{"compound": "gaseous MgCl(SH)", "system": "name: chloro(sulfanyl)magnesium", "method": "ωB97X-D3(BJ)", "Mg–Cl interatomic distance [Å]": 2.175, "Mg–S interatomic distance [Å]": 2.268, "θ_Cl-Mg-S [deg]": 179}
{"compound": "gaseous MgCl(OSiMe3)⁺", "system": "doublet, cation of: chloro(trimethylsiloxo)magnesium", "method": "ωB97X-D3(BJ)", "Mg–Cl interatomic distance [Å]": 2.141, "Mg–O interatomic distance [Å]": 1.838, "θ_Cl-Mg-O [deg]": 178}
{"compound": "gaseous MgClBr⁺", "system": "doublet, cation of: bromochloromagnesium", "method": "ωB97X-D3(BJ)", "Mg–Cl interatomic distance [Å]": 2.199, "Mg–Br interatomic distance [Å]": 2.387, "θ_Br-Mg-Cl [deg]": 78}
{"compound": "gaseous MgCl⁺", "system": "singlet, cation of: magnesium monochloride", "method": "ωB97X-D3(BJ)", "Mg–Cl interatomic distance [Å]": 2.103}
{"compound": "gaseous MgCl(OMe)⁻", "system": "doublet, anion of: chloro(methoxo)magnesium", "method": "ωB97X-D3(BJ)", "Mg–Cl interatomic distance [Å]": 2.319, "Mg–O interatomic distance [Å]": 1.866, "θ_Cl-Mg-O [deg]": 116}
{"compound": "gaseous MgCl⁻", "system": "singlet, anion of: magnesium monochloride", "method": "ωB97X-D3(BJ)", "Mg–Cl interatomic distance [Å]": 2.375}
{"compound": "gaseous MgClBr", "system": "name: bromochloromagnesium", "method": "ωB97X-D3(BJ)", "Mg–Cl interatomic distance [Å]": 2.168, "Mg–Br interatomic distance [Å]": 2.311, "θ_Br-Mg-Cl [deg]": 180}